Computed values

With DFT-PBEsol, we obtain for LaPd6Sb (P4/mmm) (remark: without LO-TO splitting) a highest optical phonon frequency at Γ of 184 1/cm. Calculations on WRuNiSi3 (R3m) with PET-OMat-S (machine-learned potential) (remark: without LO-TO splitting) yield a highest optical phonon frequency at Γ of 324 1/cm. With MACE-MPA-0 (machine-learned potential), we obtain for Ti3Ru3Si2Ge (P-6) (remark: doubtful: it relaxed to a cell whose proportions differ from the given one's by over 8%; without LO-TO splitting) a highest optical phonon frequency at Γ of 435 1/cm. With SevenNet-0 (machine-learned potential), we obtain for NiV2Si2 (P4/mbm) (remark: without LO-TO splitting) a highest optical phonon frequency at Γ of 437 1/cm. Calculations on InAl5As4P2 (P3m1) with DFT-PBEsol (remark: without LO-TO splitting) yield a highest optical phonon frequency at Γ of 439 1/cm. Calculations on Sc3PtAu2 (P4/mmm) with DFT-PBEsol (remark: without LO-TO splitting) yield a highest optical phonon frequency at Γ of 257 1/cm. Calculations on Sn7Te (Fm-3m) with MACE-MPA-0 (machine-learned potential) (remark: without LO-TO splitting) yield a highest optical phonon frequency at Γ of 94 1/cm. Calculations on Hf5Sb4 (P6_3/mcm) with MACE-MPA-0 (machine-learned potential) (remark: without LO-TO splitting) yield a highest optical phonon frequency at Γ of 215 1/cm. With SevenNet-l3i5 (machine-learned potential), we obtain for Fe3Co4Si2 (P-3m1) (remark: without LO-TO splitting) a highest optical phonon frequency at Γ of 299 1/cm. Calculations on TiRuCN (R3m) with SevenNet-0 (machine-learned potential) (remark: without LO-TO splitting) yield a highest optical phonon frequency at Γ of 526 1/cm. With r²SCAN+D3(BJ), we obtain for C11H12FIN4O3 (P1) (at 0.5 GPa) (remark: without LO-TO splitting) a highest optical phonon frequency at Γ of 3723 1/cm. Calculations on LiAlS2 (I-42d) with vdW-DF3-opt1 (remark: without LO-TO splitting) yield a highest optical phonon frequency at Γ of 435 1/cm. Calculations on UFe2P2 (P4/nmm) (+1.5% biaxial strain in the (001) plane) with DFT-r2SCAN (remark: doubtful; without LO-TO splitting) yield a highest optical phonon frequency at Γ of 459 1/cm. Calculations on Hf8Ru3Pt (P4/mmm) with PET-OMat-S (machine-learned potential) (remark: without LO-TO splitting) yield a highest optical phonon frequency at Γ of 177 1/cm. With DFT-PBEsol, we obtain for RbLuO2 (R-3m) (remark: without LO-TO splitting) a highest optical phonon frequency at Γ of 485 1/cm. With DFT-PBEsol, we obtain for MnAu2Ag6 (P-1) (remark: without LO-TO splitting) a highest optical phonon frequency at Γ of 180 1/cm.